Computed values

PBE+U gives Hg2MnAlO5 (space group Ima2, #46) a formation energy of -1.67 eV atom⁻¹.